Calculated properties

Within SG4, the (010) surface of RuBiAs (space group P21/c) (12.9 Å film) (remark: doubtful: it includes the strain energy of another functional's geometry) is found to have a surface energy γ of 1.04 J/m².
Within r2SCAN, ordered Zr₀.₇₅Ti₀.₂₅As(11-20) (space group P3m1, No. 156) (9.3 Å thin film) is found to have a surface energy γ of 1.51 J/m².
Within MACE-MPA-0 (machine-learned potential), the (110) surface of MnRuCoSi (space group F-43m) (6.1 Å film) is found to have a surface energy γ of 1.99 J/m².
Within PBEsol, SrPdSb(11-20) (space group P6₃/mmc, No. 194) (11.2 Å thin film) is found to have a surface energy γ of 0.97 J/m².
ErTl(110) (space group Pm-3m, No. 221) (10.6 Å thin film) was studied in SevenNet-0 (machine-learned potential), where its surface energy γ equals 0.59 J/m².
Within PBEsol, La₄AgZn₂Al(10-10) (space group R-3m, No. 166) (6.1 Å thin film) is found to have a surface energy γ of 0.99 J/m².
The (110) surface of Sc2NbZn (space group P4/mmm) (6.5 Å film) was studied in N12, where its surface energy γ equals 1.39 J/m².
RhPd₄Ni₄(100) (space group I4/mmm, No. 139) (7.9 Å thin film) was studied in r2SCAN+rVV10, where its surface energy γ equals 2.24 J/m².
Within r2SCAN, Sc₅GeS₅(100) (space group C2/m, No. 12) (11.0 Å thin film) is found to have a surface energy γ of 1.58 J/m².
ordered Cd₀.₈Zn₀.₂S₀.₈Se₀.₂(010) (space group Imm2, No. 44) (8.1 Å thin film) was studied in LDA (remark: doubtful: it includes the strain energy of another functional's geometry), where its surface energy γ equals 0.50 J/m².
Within HSE06, Cs₂K₂HgSb₂(11-20) (space group R-3m, No. 166) (12.2 Å thin film) is found to have a surface energy γ of 0.19 J/m².
Within vdW-DF2, the (11-20) surface of ZnInPS (space group R3m) (16.0 Å film) (remark: doubtful: it includes the strain energy of another functional's geometry) is found to have a surface energy γ of 0.49 J/m².